Simulation summary

compound & space group & case & method & substitution energy [eV] \\
\hline
Ti2Te & I4/mmm & Pb substituting for Ti, 1 in 18 & GGA-PBEsol & 2.11 \\